{"formula": "Sc₁₀O₆Se₉(2 3 3) slab", "sg": "P-1", "xc": "r2SCAN+rVV10", "surface energy γ [J m⁻²]": 0.68}
{"formula": "NiZr(BO3)2", "sg": "R-3", "case": "(0001) surface", "xc": "r2SCAN+U", "surface energy γ [J m⁻²]": 1.03}
{"formula": "Ta₃W₂MoN₄(0 0 1) slab", "sg": "Amm2", "xc": "DFT-r2SCAN", "surface energy γ [J m⁻²]": 1.37}
{"formula": "Lu₂WO₆(2 1 -1) slab", "sg": "P2/c", "xc": "DFT-r2SCAN", "surface energy γ [J m⁻²]": 1.07}
{"formula": "Co₃Ni₁₂Ga(2 1 1) slab", "sg": "Im-3m", "xc": "DFT-r2SCAN", "surface energy γ [J m⁻²]": 2.40}
{"formula": "Cs₃NbTe₄(0 1 0) slab", "sg": "Pnma", "xc": "r2SCAN+rVV10", "surface energy γ [J m⁻²]": 0.22}
{"formula": "HoScZn(2 0 1) slab", "sg": "Pnma", "xc": "DFT-PBEsol", "surface energy γ [J m⁻²]": 1.32}
{"formula": "Ta₃B₄(1 4 1) slab", "sg": "Immm", "xc": "DFT-r2SCAN", "surface energy γ [J m⁻²]": 3.07}
{"formula": "CdAlSiAs3", "sg": "C2221", "case": "(001) surface", "xc": "DFT-r2SCAN", "surface energy γ [J m⁻²]": 0.82}
{"formula": "Sr₂La(0 0 1) slab", "sg": "P4/nmm", "xc": "DFT-r2SCAN", "surface energy γ [J m⁻²]": 0.36}
{"formula": "YIn₁₁N₁₂(1 0 0) slab", "sg": "Cm", "xc": "r2SCAN+rVV10", "surface energy γ [J m⁻²]": 1.61}
{"formula": "Sm5Ir3", "sg": "P4/ncc", "case": "(221) surface", "xc": "DFT-r2SCAN", "surface energy γ [J m⁻²]": 1.09}